Computed values

* tetragonal CdPbO2 (space group P4mm), P = 1.5 GPa: GLLB-SC mh* (harmonic average over directions) 0.610 mₑ
* hexagonal Ti2VC2Si (space group P6_3mc): DFT (PBE) mass density 4.779 g cm⁻³, avg. NN distance rNN 2.167 Å, a-axis length 3.027 Å, unit cell dimension c 17.41 Å, V-site bond length averaged over the 3 nearest neighbours 2.038 Å